At the r²SCAN level, WLaBa3As5 [P-1] shows a ΔH_f of -1.13 eV atom⁻¹. According to r2SCAN+DMFT at 600 K with a fixed double counting, Co2Fe3 [R-3m] (double counting: fixed, kelvin: 600) has a magnetic-ion share of the DMFT DOS at the gap edge where that share is smaller (0 if gapless or if a wide band sets the gap) of 0.00 %. At the r2SCAN+U level, PtNiGeO5 [P-3] (remark: the magnetic order is undecided) shows a largest local moment of 1.69 Bohr magnetons, a volume magnetization μ_0M of 0.10 T and an energy of the lowest non-ferromagnetic order relative to the ferromagnetic state of -1 meV per magnetic atom. At the r2SCAN+U level, InAl2TiO6 [P-1] shows a calculated E_gap of 2.47 eV.